First-principles data

Formula, Space group, Method, Remark, Magnetic moment [μB/atom]
LiMgNiFeO4, I-4m2, r2SCAN+U, -, 0.00
KBaAs (potassium barium arsenide), F-43m, r2SCAN, -, 0.00
Y2NbO5 (yttrium niobium oxide), C2/m, r2SCAN, -, 0.00
SrTcO3 (strontium technetium oxide), Cmc21, r2SCAN, -, 0.00
Y2CuHfO6 (yttrium copper hafnium oxide), P21/c, r2SCAN, -, 0.00
Mg2Fe2Se5 (magnesium iron selenide), Pbcm, r2SCAN+rVV10, -, 0.00
CuCoCr2Te6 (copper cobalt chromium telluride), Pmm2, r2SCAN+rVV10, the magnetic order is undecided, 0.55
NbVO5 (niobium vanadium oxide), Cc, r2SCAN, -, 0.00
Si3B4, C2/m, r2SCAN, -, 0.00
ScNbSe4, P1, r2SCAN+rVV10, the magnetic order is undecided, 0.05
Ge2Te, Pmma, r2SCAN+rVV10, -, 0.00
ZnNiBO4, Pnma, r2SCAN+U, the magnetic order is undecided, 0.14
intermetallic MoCo3Ni3, Pmmn, r2SCAN, the magnetic order is undecided, 0.80
ZnScO2 (zinc scandium oxide), P3m1, r2SCAN, -, 0.00
Bi2Ni2O5 (bismuth nickel oxide), P-1, r2SCAN+U+rVV10, -, 0.00
Al4(P2S6)3, C2, r2SCAN+rVV10, -, 0.00
NiAu2As2 (nickel gold arsenide), P2/m, r2SCAN+rVV10, -, 0.00
BaPoO3, R3c, r2SCAN, -, 0.00
Sr2FeOsO6, I4/m, r2SCAN+U, -, 0.00
inverse Heusler V2FeAl, -, r2SCAN, -, 0.74
YAl3Se6 (yttrium aluminum selenide), P2, r2SCAN+rVV10, -, 0.00
intermetallic SrMg3In, Pmma, r2SCAN, -, 0.00
CaMnAl2O6 (calcium manganese aluminum oxide), P3112, r2SCAN+U, -, 0.00
AlGe (aluminum germanide), P-3m1, r2SCAN, -, 0.00